{"compound": "KAl₂NbO₆", "space_group": "C2/m, no. 12", "method": "LDA", "remark": "doubtful", "electron effective mass [mₑ]": 1.80}
{"compound": "CuAgCdSnS₄", "space_group": "I-4, no. 82", "method": "PBEsol+D3(BJ)+U", "electron effective mass [mₑ]": 0.07}
{"compound": "BaSrMgP₂", "space_group": "Cm, no. 8", "method": "r2SCAN+D4", "electron effective mass [mₑ]": 0.43}
{"compound": "ordered Sc₀.₅In₀.₅N", "space_group": "R-3m, no. 166", "method": "PBEsol", "electron effective mass [mₑ]": 0.71}
{"compound": "KSrBi", "space_group": "F-43m, no. 216", "method": "r²SCAN", "electron effective mass [mₑ]": 0.17}
{"compound": "H₂Pb₂Se₂BrCl", "space_group": "Cm, no. 8", "method": "r2SCAN+rVV10", "electron effective mass [mₑ]": 0.65}
{"compound": "ordered Cs₁.₅Rb₀.₅Se", "space_group": "P-4m2, no. 115", "method": "optPBE-vdW", "electron effective mass [mₑ]": 0.32}
{"compound": "Cu₂CdGeS₃Se", "space_group": "Cm, no. 8", "method": "r²SCAN", "electron effective mass [mₑ]": 0.11}